{"compound": "Ni2O7Y2", "space_group": "Fd-3m, No. 227", "system": "(1 1 1) surface, non-spin-polarized", "method": "r2SCAN+U", "remark": "may be polar", "surface formation energy [J m-2]": 1.43}
{"compound": "Ce2Co3FeSi4Y2", "space_group": "Cmm2, No. 35", "system": "(0 0 1) surface", "method": "r2SCAN", "surface formation energy [J m-2]": 0.62}
{"compound": "Sc4RhSn4", "space_group": "C2/m", "system": "(20-1) surface", "method": "r2SCAN", "surface formation energy [J m-2]": 0.79}
{"compound": "O7PdPr4", "space_group": "C2/m, No. 12", "method": "r2SCAN+rVV10", "volumetric mass density [g/cm^3]": 7.26, "energy relative to the most stable decomposition products [meV/atom]": 12}
{"compound": "BiTe2ThY", "space_group": "R3m, No. 160", "system": "neutral vacant Te site (VTe), Te-rich", "method": "r2SCAN+D4", "E_f [eV]": 3.29}
{"compound": "perovskite O3RhSc", "method": "r2SCAN", "calculated energy band gap [eV]": 1.43}
{"compound": "hexagonal MnFeP", "space_group": "P-62m", "system": "(10-11) surface", "method": "r2SCAN", "vacuum work function [eV]": 3.96}
{"compound": "Co7Pt24Si", "space_group": "Pm-3m, No. 221", "method": "r2SCAN", "volume [Å³ per atom]": 14.5}
{"compound": "Al3Cu2Ni", "space_group": "P-3m1, No. 164", "method": "r2SCAN", "volumetric mass density [g/cm^3]": 5.93, "energy relative to the most stable decomposition products [meV/atom]": 34, "E_coh per atom [eV atom⁻¹]": 4.25, "density of states at the Fermi level [per eV per atom]": 0.18}
{"compound": "Co2Nb10Pt3", "space_group": "Pnnm, No. 58", "method": "r2SCAN", "B0 [GPa]": 212}
{"compound": "LiTiIO6", "space_group": "R-3", "method": "r2SCAN+rVV10", "volume [Å³ per atom]": 11.8}
{"compound": "Ni2RhSb3Y3", "space_group": "Imm2, No. 44", "system": "(1 0 0) surface, non-spin-polarized", "method": "PBEsol", "surface formation energy [J m-2]": 1.33}
{"compound": "Hf3N2O6S8Ta2Zr3", "space_group": "P1, No. 1", "method": "r2SCAN", "shear elastic modulus [GPa]": 63, "Young's modulus [GPa]": 166}
{"compound": "Cl12CoCr3", "space_group": "C2/m, No. 12", "method": "r2SCAN+U+rVV10", "formation energy [eV atom⁻¹]": -1.25}
{"compound": "FLaO6Rb2Ti2", "space_group": "I4/mmm, No. 139", "system": "substitutional Al impurity at the Ti site (AlTi)", "method": "the study of a defect (r2SCAN, against HSE06's band edges)", "dopant formation energy at mid-gap [eV]": 1.45}
{"compound": "L12 FeNi3", "space_group": "Pm-3m, No. 221", "system": "element: Fe", "method": "r2SCAN, contact part", "Fe contact hyperfine field Bc [T]": 10.9}